Relaxed structures from a DFT study of Pd on Al's site in Al7BN8 (Cm)

They can include metastable forms and reference structures, such as a clean host or a free molecule. Learned potentials proposed many of the starting structures, and made any amorphous part.

A periodic cell (Al104B15N120Pd, charge +2, atomic moments summing to 0.8 μB), relaxed in r2SCAN with forces of up to 0.12 eV/Å left:
240
Lattice="9.7746 -9.1373 5.2844 -9.7746 -9.1373 -5.2844 4.8652 -9.1373 -10.5552" pbc="T T T"
Al -5.009 -16.597 -13.181
Al 0.048 -22.873 -13.143
N -1.78 -19.759 -12.992
N -2.802 -17.443 -12.695
N 0.819 -21.359 -12.288
N 0.679 -18.282 -12.256
Al -2.558 -15.486 -12.222
N -4.346 -15.171 -12.243
N 0.954 -15.129 -12.195
B -2.102 -18.591 -12.093
N 2.971 -21.338 -10.677
N -1.982 -12.138 -10.706
Al 4.848 -27.389 -10.552
N 3.082 -24.35 -10.553
N -1.83 -18.402 -10.614
N -1.786 -15.283 -10.568
N 2.981 -15.13 -10.638
Al -0.057 -12.182 -10.587
Al 0.125 -21.345 -10.531
Al 0.072 -18.301 -10.521
N 3.128 -18.283 -10.524
Al -4.969 -15.217 -10.53
Al 0.081 -15.234 -10.517
N 3.085 -12.146 -10.529
Al 2.487 -16.772 -9.651
Al -2.451 -13.766 -9.674
N 0.571 -10.694 -9.667
N 5.31 -25.86 -9.637
Al 2.467 -22.874 -9.638
N 5.482 -22.822 -9.633
N 0.629 -19.806 -9.621
Al 2.501 -19.792 -9.624
N 5.458 -19.83 -9.625
Al -2.4 -16.763 -9.626
N 0.606 -16.771 -9.637
N -4.277 -16.721 -9.64
N 5.456 -16.716 -9.638
N -4.319 -13.728 -9.629
N 0.553 -13.669 -9.641
N 5.478 -13.704 -9.633
Al 2.447 -13.595 -9.579
Al 2.45 -10.655 -9.646
N 5.492 -10.607 -9.626
N 8.063 -23.628 -8.18
Al 4.948 -22.803 -7.855
Al 4.895 -19.729 -7.863
Al 0.056 -16.744 -7.851
Al 4.919 -16.731 -7.856
Al 9.81 -16.75 -7.86
Al 0.026 -13.713 -7.857
Al 4.941 -13.666 -7.854
Al 0.045 -10.658 -7.882
Al 4.919 -10.648 -7.886
N 3.022 -22.935 -7.796
Al 0.06 -19.819 -7.846
Al 9.791 -19.829 -7.846
N 3.008 -19.666 -7.783
N 3.008 -16.859 -7.812
N -1.864 -16.654 -7.806
N 7.894 -16.612 -7.808
N 7.903 -13.851 -7.798
N -1.885 -13.847 -7.835
Al -4.853 -13.698 -7.843
N 3.021 -13.552 -7.781
N -6.766 -10.778 -7.776
N 3.022 -10.758 -7.805
Al -4.854 -10.663 -7.837
N -1.869 -10.562 -7.827
N 2.914 -7.443 -7.801
N 7.842 -19.91 -7.726
N 5.543 -8.971 -7.077
N 10.315 -21.402 -7.044
N 0.634 -21.323 -6.976
Al 2.467 -21.314 -6.965
N 5.692 -21.235 -6.966
N 0.793 -18.276 -7.016
B 2.419 -18.273 -6.989
N 10.541 -18.294 -7.016
N 5.505 -18.241 -6.991
Al 7.335 -18.19 -6.96
N -4.093 -15.239 -7.022
B -2.465 -15.241 -7.004
N 0.63 -15.222 -7.007
Al 2.47 -15.217 -6.987
N 5.682 -15.204 -7.018
B 7.314 -15.219 -7
N 10.394 -15.244 -6.995
B -7.339 -12.157 -6.978
N -4.256 -12.185 -6.995
Al -2.418 -12.201 -7.004
N 0.803 -12.18 -7.029
B 2.433 -12.173 -6.986
N 5.543 -12.137 -6.999
B -2.439 -9.173 -7.027
N -4.078 -9.14 -7.014
N 0.641 -9.149 -7.027
Al 2.467 -9.121 -6.989
Al 7.381 -12.258 -6.941
B 7.151 -20.894 -6.761
N -1.883 -9.221 -5.511
N 2.942 -18.275 -5.411
N 12.71 -18.263 -5.402
N -1.933 -15.242 -5.422
N 7.84 -15.233 -5.405
N -6.796 -12.159 -5.372
N 2.968 -12.172 -5.413
N 2.918 -6.087 -5.372
Al 0.092 -18.281 -5.257
Al 4.837 -18.258 -5.272
N 7.98 -18.265 -5.25
Al 9.858 -18.27 -5.258
Al -0.032 -15.234 -5.288
N 3.112 -15.229 -5.271
Al 4.987 -15.221 -5.259
Al 9.738 -15.23 -5.279
Al -4.899 -12.178 -5.274
N -1.763 -12.216 -5.287
Al 0.11 -12.199 -5.275
Al 4.866 -12.172 -5.282
Al 0.006 -9.174 -5.314
N 3.116 -9.137 -5.263
Al 0.141 -6.088 -5.256
N 3.087 -21.316 -5.232
Al 4.942 -21.31 -5.202
N 8.02 -12.222 -5.231
N -6.618 -9.147 -5.243
Al -4.752 -9.124 -5.237
Al 4.976 -9.109 -5.232
Al -2.284 -7.68 -4.565
Al -2.421 -16.792 -4.378
N 5.477 -16.77 -4.367
Al 7.354 -16.77 -4.357
N 0.576 -16.731 -4.372
Al 2.458 -16.722 -4.391
N 10.343 -16.728 -4.367
Al 12.217 -16.703 -4.387
N -4.292 -13.688 -4.366
Al -2.408 -13.694 -4.382
N 0.599 -13.738 -4.379
Al 2.479 -13.735 -4.387
N 5.485 -13.67 -4.371
Al 7.362 -13.7 -4.351
N -4.251 -10.685 -4.355
Al -2.372 -10.724 -4.394
N 0.602 -10.656 -4.369
N 5.497 -10.667 -4.368
Al 2.482 -10.638 -4.366
N 0.586 -7.666 -4.382
Al 2.456 -7.656 -4.358
N -4.186 -7.577 -4.38
N 0.581 -19.817 -4.345
Al 2.458 -19.815 -4.343
N 5.451 -19.756 -4.341
Al 7.326 -19.719 -4.325
N 10.364 -13.746 -4.343
Al 7.377 -10.774 -4.301
Al -7.276 -10.592 -4.333
N 0.567 -4.537 -4.33
Al 2.449 -4.529 -4.336
Pd -7.163 -7.442 -4.097
N -1.887 -7.894 -2.747
Al -4.851 -4.712 -2.671
Al 0.041 -16.774 -2.592
Al 9.83 -16.758 -2.583
N 3.018 -16.652 -2.575
Al 4.94 -16.75 -2.589
N 3.038 -13.826 -2.566
Al 0.069 -13.718 -2.601
Al 4.949 -13.726 -2.59
Al 9.818 -13.686 -2.57
Al -4.726 -10.683 -2.578
Al 0.091 -10.722 -2.59
Al 4.942 -10.655 -2.577
Al 0 -7.677 -2.615
Al -3.829 -7.573 -2.582
Al 4.937 -7.636 -2.571
N -1.88 -16.896 -2.531
N 7.916 -16.881 -2.528
N -1.85 -13.63 -2.541
N 7.909 -13.578 -2.514
N -1.83 -10.936 -2.536
N 7.915 -10.807 -2.49
N 3.027 -10.553 -2.515
N 3.019 -7.761 -2.52
Al 0.086 -4.574 -2.545
N 3.003 -4.45 -2.497
N -1.842 -4.646 -2.437
B 2.453 -15.282 -1.794
N 0.802 -15.247 -1.772
N 0.635 -18.271 -1.709
Al 2.475 -18.243 -1.672
Al -2.408 -15.248 -1.72
N 5.552 -15.239 -1.742
Al 7.385 -15.226 -1.715
N 10.562 -15.211 -1.732
B 12.164 -15.21 -1.714
B -2.408 -12.256 -1.743
N 0.668 -12.219 -1.712
Al 2.507 -12.215 -1.694
N 5.691 -12.187 -1.737
B 7.324 -12.196 -1.702
Al -2.304 -9.363 -1.69
N 0.806 -9.173 -1.743
B 2.433 -9.163 -1.722
Al 7.364 -9.155 -1.691
N 5.523 -9.147 -1.709
N 0.602 -6.146 -1.738
Al 2.461 -6.117 -1.71
Al -2.454 -2.98 -1.693
N 0.809 -3.036 -1.715
B -2.471 -5.628 -1.441
N 3.021 -15.213 -0.345
N 7.85 -12.186 -0.099
N 2.95 -9.16 -0.104
Al 0.093 -15.204 -0.025
Al 4.901 -15.246 -0.02
N 8.049 -15.229 0.01
Al -0.002 -12.197 -0.004
Al 5.015 -12.207 0.027
Al 9.743 -12.176 0.02
N 7.99 -9.15 0.03
Al 0.146 -9.14 0.019
Al 4.851 -9.148 0.006
Al 0.021 -6.066 0.006
N 3.105 -6.093 0.016
Al 4.987 -6.098 0.02
Al 0.116 -3.018 0.031
N 3.128 -12.229 0.066
Al 2.485 -13.812 0.814
N 5.551 -13.751 0.885
Al 7.401 -13.752 0.917
Al 2.464 -10.727 0.923
N 5.453 -10.646 0.935
Al 7.346 -10.633 0.919
Al 2.479 -7.584 0.91
N 5.471 -7.646 0.916
Al 2.494 -4.59 0.911
Al 9.823 -10.645 2.717
N 7.891 -10.527 2.762
B 7.319 -9.131 3.552

A periodic cell (Al104B15N120Pd, charge +4, atomic moments summing to 0.7 μB), relaxed in r2SCAN:
240
Lattice="9.7746 -9.1373 5.2844 -9.7746 -9.1373 -5.2844 4.8652 -9.1373 -10.5552" pbc="T T T"
Al -4.981 -16.626 -13.236
Al 0.066 -22.895 -13.142
N -1.753 -19.785 -12.991
N -2.868 -17.562 -12.525
N 0.836 -21.379 -12.282
N 0.679 -18.295 -12.254
N -4.346 -15.204 -12.267
Al -2.561 -15.483 -12.229
N 0.953 -15.136 -12.197
B -2.033 -18.683 -12.042
N 2.981 -21.37 -10.656
N -1.975 -12.146 -10.71
N -1.791 -18.427 -10.593
N -1.785 -15.291 -10.588
N 2.984 -15.135 -10.641
Al -0.047 -12.186 -10.585
N 3.149 -24.399 -10.534
Al 0.148 -21.36 -10.526
Al 0.113 -18.312 -10.505
N 3.13 -18.291 -10.524
Al -4.959 -15.216 -10.543
Al 0.09 -15.24 -10.513
N 3.09 -12.162 -10.537
N 5.592 -25.853 -9.651
N -4.276 -16.724 -9.66
Al -2.442 -13.766 -9.674
N 0.588 -10.697 -9.667
Al 2.47 -10.665 -9.654
Al 2.482 -22.919 -9.627
N 5.483 -22.822 -9.614
N 0.646 -19.821 -9.612
Al 2.517 -19.808 -9.624
N 5.467 -19.834 -9.628
Al -2.392 -16.766 -9.618
N 0.619 -16.773 -9.636
Al 2.502 -16.775 -9.647
N 5.463 -16.721 -9.638
N -4.314 -13.735 -9.641
N 0.556 -13.676 -9.644
N 5.488 -13.706 -9.634
Al 2.453 -13.607 -9.575
N 5.496 -10.606 -9.602
N 8.079 -23.742 -8.255
N 3.05 -7.806 -8.035
Al 9.798 -19.833 -7.851
Al 4.912 -19.731 -7.867
Al 9.831 -16.761 -7.862
Al 4.931 -16.741 -7.856
Al 0.033 -13.724 -7.858
Al 4.948 -13.69 -7.854
Al 0.056 -10.667 -7.882
Al 4.899 -10.703 -7.871
Al 4.957 -22.804 -7.834
Al 0.066 -19.811 -7.842
N 3.027 -19.663 -7.788
N 3.019 -16.871 -7.808
N -1.853 -16.661 -7.816
Al 0.065 -16.747 -7.849
N 7.91 -16.619 -7.811
N -1.88 -13.851 -7.84
N 7.92 -13.871 -7.801
Al -4.842 -13.701 -7.846
N 3.03 -13.582 -7.778
N 3.018 -10.859 -7.796
N -6.751 -10.776 -7.77
Al -4.838 -10.67 -7.845
N -1.861 -10.558 -7.822
N 3.01 -22.933 -7.726
N 7.847 -19.92 -7.73
N 10.308 -21.417 -7.051
N 5.595 -8.961 -7.069
N 0.64 -21.315 -6.971
N 5.702 -21.249 -6.967
N 0.81 -18.276 -7.015
B 2.432 -18.259 -6.99
N 10.556 -18.309 -7.018
N 5.52 -18.25 -6.992
Al 7.35 -18.193 -6.962
N 10.423 -15.259 -6.987
N -4.084 -15.24 -7.029
B -2.461 -15.233 -7.001
N 0.641 -15.229 -7.007
Al 2.481 -15.231 -6.98
N 5.698 -15.218 -7.021
B 7.33 -15.235 -7.006
B -7.335 -12.155 -6.976
N -4.247 -12.188 -6.999
Al -2.406 -12.206 -7.003
N 0.807 -12.196 -7.032
B 2.443 -12.204 -7.008
N 5.562 -12.162 -6.993
B -2.415 -9.182 -7.031
N 0.654 -9.158 -7.019
Al 2.484 -9.213 -7.027
N -4.072 -9.138 -7.025
Al 2.466 -21.252 -6.944
Al 7.397 -12.298 -6.932
B 7.159 -20.891 -6.76
N 12.756 -18.299 -5.467
N -1.9 -9.217 -5.506
N 2.962 -18.271 -5.41
N -1.925 -15.242 -5.431
N 7.856 -15.24 -5.405
N -6.786 -12.153 -5.369
N 2.979 -12.184 -5.399
N 2.911 -6.029 -5.388
Al 0.1 -18.278 -5.26
Al 4.857 -18.26 -5.275
N 7.99 -18.277 -5.251
Al 9.86 -18.283 -5.265
Al -0.023 -15.237 -5.292
N 3.132 -15.234 -5.265
Al 5.008 -15.23 -5.263
Al 9.749 -15.244 -5.281
Al -4.885 -12.193 -5.277
N -1.755 -12.223 -5.285
Al 0.12 -12.207 -5.279
Al 4.871 -12.186 -5.279
Al -4.729 -9.151 -5.262
Al 0.005 -9.175 -5.314
N 3.104 -9.138 -5.279
N 3.095 -21.3 -5.22
Al 4.952 -21.308 -5.199
N 8.04 -12.23 -5.225
N -6.635 -9.143 -5.243
Al 4.943 -9.122 -5.205
Al 0.11 -6.083 -5.232
Al -2.292 -7.682 -4.559
Al 12.222 -16.787 -4.456
Al -2.414 -16.792 -4.388
N 5.502 -16.776 -4.367
Al 7.383 -16.777 -4.357
N 0.594 -16.732 -4.377
Al 2.47 -16.723 -4.399
N 10.359 -16.74 -4.377
N -4.282 -13.695 -4.366
Al -2.398 -13.703 -4.38
N 0.611 -13.743 -4.377
Al 2.487 -13.743 -4.393
N 5.502 -13.677 -4.373
Al 7.376 -13.714 -4.355
N -4.252 -10.689 -4.358
Al -2.362 -10.738 -4.391
N 0.597 -10.657 -4.371
N 5.505 -10.67 -4.374
Al 2.475 -10.646 -4.372
N 0.572 -7.657 -4.386
Al 2.437 -7.653 -4.381
N -4.295 -7.574 -4.356
N 0.595 -19.813 -4.343
Al 2.468 -19.796 -4.341
N 5.465 -19.76 -4.343
Al 7.338 -19.724 -4.324
N 10.387 -13.765 -4.337
Al 7.383 -10.797 -4.283
Al -7.276 -10.627 -4.321
N 0.56 -4.531 -4.323
Al 2.442 -4.482 -4.298
Pd -6.96 -7.44 -4.2
N -1.913 -7.887 -2.752
Al -4.84 -4.727 -2.678
Al 0.045 -16.781 -2.608
Al 4.957 -16.75 -2.603
Al 9.895 -16.758 -2.584
N 3.031 -16.649 -2.569
N 3.057 -13.835 -2.55
Al 0.076 -13.718 -2.606
Al 4.972 -13.722 -2.601
Al 9.813 -13.661 -2.581
Al -4.692 -10.71 -2.574
Al 0.093 -10.727 -2.591
Al 4.943 -10.654 -2.578
Al -0.007 -7.676 -2.616
N 3.02 -7.746 -2.551
Al -3.832 -7.582 -2.56
Al 4.938 -7.631 -2.578
N -1.863 -16.903 -2.548
N 7.961 -16.876 -2.526
N -1.838 -13.639 -2.529
N 7.919 -13.58 -2.514
N -1.829 -10.945 -2.53
N 7.921 -10.814 -2.481
N 3.026 -10.549 -2.522
Al 0.08 -4.571 -2.533
N 3.008 -4.44 -2.488
N -1.846 -4.652 -2.44
N 0.826 -15.254 -1.784
B 2.448 -15.298 -1.838
N 5.574 -15.242 -1.757
N 0.805 -9.169 -1.753
N 0.649 -18.273 -1.718
Al 2.476 -18.252 -1.704
Al -2.379 -15.267 -1.714
Al 7.406 -15.232 -1.734
N 10.609 -15.163 -1.698
B -2.398 -12.281 -1.74
N 0.677 -12.225 -1.71
Al 2.512 -12.206 -1.696
N 5.697 -12.186 -1.74
B 7.334 -12.187 -1.699
Al -2.296 -9.37 -1.689
B 2.431 -9.168 -1.73
Al 7.368 -9.152 -1.695
N 5.526 -9.144 -1.721
N 0.597 -6.147 -1.741
Al 2.459 -6.119 -1.713
Al -2.455 -2.987 -1.697
N 0.817 -3.032 -1.71
B 12.098 -14.874 -1.523
B -2.467 -5.634 -1.441
N 3.052 -15.143 -0.39
N 7.854 -12.185 -0.103
N 2.953 -9.157 -0.118
Al 0.028 -18.254 -0.001
Al 0.15 -15.207 -0.034
Al 4.958 -15.201 -0.049
N 8.02 -15.231 0.013
Al 0.001 -12.195 -0.004
Al 5.022 -12.191 0.022
Al 9.744 -12.163 0.024
Al 0.151 -9.141 0.015
Al 4.856 -9.143 -0.003
N 8 -9.149 0.022
Al 0.026 -6.072 0.008
N 3.111 -6.095 0.007
Al 4.995 -6.103 0.016
Al 0.114 -3.025 0.034
N 3.135 -12.222 0.067
Al 2.477 -13.775 0.816
N 5.559 -13.735 0.885
Al 7.41 -13.737 0.922
Al 2.472 -10.714 0.919
N 5.455 -10.641 0.928
Al 7.348 -10.626 0.909
Al 2.488 -7.585 0.907
N 5.479 -7.649 0.911
Al 2.503 -4.6 0.912
Al 9.822 -10.648 2.712
N 7.896 -10.543 2.743
B 7.347 -9.163 3.533

A periodic cell (Al41B6N48Pd, charge +4, net moment 1 μB), relaxed in HSE06 with forces of up to 0.28 eV/Å left:
96
Lattice="9.7657 0 0.0055 4.8829 -9.1373 0.0027 -0.0177 0 -10.5579" pbc="T T T"
N 7.962 -9.091 -10.498
Al 9.871 -9.113 -10.547
N 12.935 -6.075 -10.547
N 8.029 -3.065 -10.503
Al 9.916 -3.026 -10.539
Al 12.261 -7.647 -9.905
Al 7.341 -4.599 -9.751
N 5.577 -7.555 -9.671
N 10.298 -7.534 -9.656
N 10.447 -4.566 -9.668
Al 7.362 -1.554 -9.682
Al 2.532 -4.58 -9.639
N 5.478 -4.505 -9.628
Al 2.458 -1.462 -9.604
N 5.486 -1.502 -9.631
N 10.354 -1.46 -9.603
Pd 7.636 -7.394 -9.507
N 8.077 -5.468 -8.293
N 12.656 -7.819 -8.092
Al 4.697 -7.461 -7.986
Al 9.795 -4.699 -7.957
Al 10.727 -7.505 -7.866
Al 9.779 -1.592 -7.877
Al 5.006 -1.472 -7.865
Al 4.993 -4.514 -7.84
N 3.063 -4.652 -7.718
N 7.872 -1.745 -7.743
N 3.094 -1.466 -7.703
N 6.814 -8.443 -7.265
N 5.517 -8.952 -7.112
N 10.417 -9.081 -6.983
Al 7.198 -6.322 -6.974
N 5.406 -6.077 -7.011
N 10.347 -3.106 -7.043
N 5.74 -2.978 -6.955
Al 7.409 -0.099 -6.971
N 10.733 -5.946 -6.914
Al 2.439 -3.065 -6.924
B 12.177 -5.625 -6.713
B 7.195 -2.674 -6.743
B 2.803 -0.373 -6.748
N 12.747 -5.996 -5.358
N 7.841 -3.001 -5.421
N 12.879 -9.114 -5.256
Al 4.869 -6.056 -5.257
N 7.987 -6.132 -5.34
Al 9.754 -3.033 -5.293
N 3.074 -0.117 -5.323
Al 4.959 -9.108 -5.204
Al 9.857 -9.13 -5.226
Al 9.861 -6.074 -5.238
N 3.097 -3.042 -5.218
Al 4.968 -3.03 -5.199
N 5.512 -7.577 -4.392
Al 7.389 -7.602 -4.37
N 10.379 -7.606 -4.358
Al 12.245 -7.604 -4.359
N 5.503 -4.574 -4.367
Al 7.364 -4.612 -4.405
N 10.341 -4.517 -4.357
N 10.383 -1.526 -4.386
Al 2.46 -4.484 -4.271
Al 2.495 -1.6 -4.259
N 5.518 -1.498 -4.329
Al 7.379 -1.46 -4.301
Al 4.955 -7.614 -2.602
Al 9.862 -7.588 -2.575
N 7.933 -7.487 -2.57
N 7.93 -4.696 -2.567
Al 9.843 -4.556 -2.575
Al 4.979 -4.525 -2.585
Al 9.85 -1.5 -2.576
N 12.815 -7.727 -2.544
N 3.059 -4.384 -2.481
N 3.053 -1.636 -2.451
Al 4.973 -1.521 -2.548
N 7.94 -1.395 -2.517
B 7.333 -6.125 -1.852
N 5.721 -6.083 -1.801
B 7.37 -0.025 -1.753
N 5.559 -9.118 -1.745
Al 7.379 -9.094 -1.704
N 10.606 -9.12 -1.728
N 10.472 -6.07 -1.747
Al 12.306 -6.056 -1.732
Al 7.405 -3.051 -1.7
B 2.468 -3.009 -1.69
N 5.57 -3.032 -1.697
N 10.609 -3.019 -1.732
N 7.913 -5.995 -0.392
N 7.907 -0.047 -0.224
Al 5.06 -6.032 -0.051
Al 9.826 -6.012 -0.052
N 2.994 -2.991 -0.077
Al 4.946 -9.112 -0.031
Al 4.886 -3.006 -0.002

A periodic cell (Al41B6N48Pd, charge +3), relaxed in HSE06 with forces of up to 0.12 eV/Å left:
96
Lattice="9.7657 0 0.0055 4.8829 -9.1373 0.0027 -0.0177 0 -10.5579" pbc="T T T"
N 7.95 -9.099 -10.488
Al 9.864 -9.107 -10.533
N 12.935 -6.078 -10.546
N 8.023 -3.085 -10.503
Al 9.911 -3.043 -10.54
Al 12.274 -7.652 -9.887
Al 7.353 -4.644 -9.756
N 5.505 -7.577 -9.673
N 10.34 -7.547 -9.653
N 10.43 -4.585 -9.668
Al 7.363 -1.574 -9.675
Al 2.518 -4.589 -9.637
N 5.48 -4.512 -9.628
Al 2.459 -1.466 -9.596
N 5.485 -1.506 -9.63
N 10.355 -1.479 -9.622
Pd 7.522 -7.44 -9.424
N 8.063 -5.448 -8.249
N 12.668 -7.817 -8.072
Al 4.724 -7.504 -7.948
Al 10.737 -7.504 -7.864
Al 9.781 -4.692 -7.949
Al 9.813 -1.552 -7.882
Al 4.992 -1.467 -7.863
Al 5.001 -4.522 -7.839
N 3.062 -4.645 -7.718
N 7.883 -1.744 -7.745
N 3.086 -1.463 -7.71
N 6.953 -8.31 -7.434
N 5.567 -8.976 -7.115
N 10.426 -9.082 -6.982
Al 7.198 -6.371 -6.952
N 5.4 -6.077 -7.002
N 10.349 -3.093 -7.048
N 5.741 -2.973 -6.958
Al 7.418 -0.104 -6.967
N 10.733 -5.941 -6.911
Al 2.441 -3.05 -6.928
B 7.199 -2.672 -6.75
B 2.776 -0.295 -6.809
B 12.179 -5.619 -6.714
N 12.746 -5.99 -5.354
N 7.84 -2.994 -5.422
Al 5.011 -9.088 -5.251
N 12.906 -9.109 -5.259
N 7.992 -6.122 -5.321
Al 4.87 -6.046 -5.255
Al 9.755 -3.024 -5.298
N 3.052 -0.101 -5.348
Al 9.833 -9.124 -5.236
Al 9.86 -6.069 -5.234
N 3.1 -3.037 -5.218
Al 4.971 -3.022 -5.202
N 5.514 -7.562 -4.387
Al 7.391 -7.599 -4.37
N 10.386 -7.607 -4.361
Al 12.255 -7.607 -4.363
N 5.503 -4.563 -4.365
Al 7.367 -4.607 -4.401
N 10.345 -4.51 -4.358
N 10.384 -1.518 -4.391
Al 2.461 -4.476 -4.27
Al 2.497 -1.581 -4.277
N 5.518 -1.486 -4.331
Al 7.387 -1.448 -4.307
Al 4.957 -7.612 -2.603
Al 9.861 -7.589 -2.576
N 7.939 -7.495 -2.571
N 7.928 -4.689 -2.573
Al 9.836 -4.559 -2.575
Al 4.979 -4.526 -2.583
Al 9.851 -1.499 -2.587
N 12.811 -7.728 -2.539
N 3.057 -4.389 -2.48
N 3.049 -1.634 -2.455
Al 4.969 -1.519 -2.549
N 7.936 -1.396 -2.517
N 5.718 -6.081 -1.798
B 7.349 -6.12 -1.824
N 5.557 -9.118 -1.748
Al 7.379 -9.088 -1.698
N 10.6 -9.122 -1.723
N 10.46 -6.072 -1.738
Al 12.295 -6.058 -1.724
Al 7.404 -3.058 -1.701
B 2.465 -3.01 -1.689
N 5.567 -3.03 -1.698
N 10.606 -3.021 -1.736
B 7.364 -0.028 -1.747
N 7.891 -6.064 -0.361
N 7.902 -0.058 -0.218
Al 5.059 -6.033 -0.051
N 2.993 -3.001 -0.078
Al 9.783 -6.047 -0.039
Al 4.887 -3.013 0.002
Al 0.048 0 -0.041

A periodic cell (Al41B6N48Pd, charge +2, net moment 1 μB), relaxed in HSE06 with forces of up to 0.12 eV/Å left:
96
Lattice="9.7657 0 0.0055 4.8829 -9.1373 0.0027 -0.0177 0 -10.5579" pbc="T T T"
Al 4.871 -3.018 -10.554
N 8.016 -9.118 -10.503
Al 9.885 -9.102 -10.524
N 8.024 -3.087 -10.508
Al 9.912 -3.044 -10.54
Al 12.332 -7.644 -9.873
Al 7.365 -4.655 -9.752
N 5.332 -7.586 -9.674
N 10.43 -7.548 -9.688
Al 2.506 -4.583 -9.65
N 10.423 -4.584 -9.667
Al 7.368 -1.576 -9.679
N 5.486 -4.517 -9.63
N 5.499 -1.52 -9.627
N 10.368 -1.48 -9.629
Al 2.481 -1.443 -9.62
Pd 7.472 -7.423 -9.391
N 8.06 -5.354 -8.194
N 12.662 -7.799 -8.032
Al 4.716 -7.506 -7.947
Al 10.742 -7.505 -7.894
Al 9.782 -4.674 -7.945
Al 4.991 -1.465 -7.869
Al 9.824 -1.542 -7.889
Al 5.006 -4.527 -7.846
N 3.062 -4.647 -7.723
N 7.889 -1.738 -7.744
N 3.088 -1.463 -7.712
N 6.955 -8.306 -7.446
N 5.563 -8.979 -7.103
N 10.418 -9.078 -6.986
Al 7.205 -6.364 -6.961
N 5.403 -6.076 -6.997
N 10.358 -3.08 -7.046
N 5.742 -2.971 -6.959
Al 7.411 -0.098 -6.963
N 10.728 -5.944 -6.918
Al 2.448 -3.049 -6.935
B 7.204 -2.676 -6.758
B 2.769 -0.29 -6.817
B 12.177 -5.633 -6.726
N 12.745 -5.994 -5.356
N 7.841 -2.995 -5.423
N 12.903 -9.115 -5.253
N 7.99 -6.128 -5.316
Al 4.871 -6.05 -5.256
Al 9.757 -3.023 -5.301
N 3.048 -0.103 -5.349
Al 5.01 -9.087 -5.249
Al 9.828 -9.126 -5.241
Al 9.859 -6.071 -5.242
N 3.101 -3.038 -5.223
Al 4.972 -3.024 -5.206
N 5.51 -7.563 -4.379
Al 7.387 -7.604 -4.366
N 10.386 -7.61 -4.365
Al 12.256 -7.609 -4.359
N 5.502 -4.565 -4.363
Al 7.367 -4.61 -4.401
N 10.342 -4.511 -4.36
N 10.382 -1.519 -4.39
Al 2.459 -4.479 -4.279
Al 2.495 -1.582 -4.279
N 5.516 -1.488 -4.334
Al 7.385 -1.453 -4.305
Al 4.963 -7.614 -2.589
Al 9.857 -7.593 -2.577
N 7.938 -7.499 -2.57
N 7.924 -4.685 -2.577
Al 9.829 -4.56 -2.574
Al 4.978 -4.534 -2.576
Al 9.858 -1.497 -2.582
N 12.816 -7.725 -2.539
N 3.056 -4.392 -2.495
N 3.049 -1.643 -2.468
Al 4.967 -1.521 -2.546
N 7.942 -1.4 -2.522
N 5.719 -6.081 -1.785
B 7.351 -6.122 -1.803
N 5.568 -9.122 -1.741
Al 7.398 -9.093 -1.671
N 10.606 -9.127 -1.733
N 10.448 -6.072 -1.747
Al 12.28 -6.055 -1.726
Al 7.407 -3.058 -1.701
B 2.47 -3.012 -1.691
N 5.568 -3.033 -1.7
N 10.607 -3.024 -1.738
B 7.358 -0.034 -1.741
N 7.896 -6.076 -0.346
N 7.896 -0.071 -0.225
N 2.995 -3.005 -0.085
Al 4.917 -9.131 -0.033
Al 9.781 -6.07 -0.03
Al 5.028 -6.046 -0.036
N 12.925 -6.049 -0.009
